Q: What does DFT (r2SCAN) give for Li$_{4}$Mg (space group R$\bar{3}$m)?
A: The crystal density is 0.82 g/cc, the formation energy with respect to competing phases is 9 meV atom⁻¹, the E$_{coh}$ per atom is 1.62 eV per atom and the Fermi-level density of states is 0.39 per eV per atom.

Task: estimate the r2SCAN, against HSE06's band edges result for an As substitutional on S in Ag$_{6}$SiO$_{4}$(SO$_{4}$) (space group I4$_{1}$/amd).
Answer: acceptor ionization energy 0.08 eV and trap depth of the deepest defect level, relative to the nearest band edge 0.08 eV